Q: What does r2SCAN meta-GGA give for LaRh5Si2 in Immm?
A: The bulk modulus K is 179 GPa.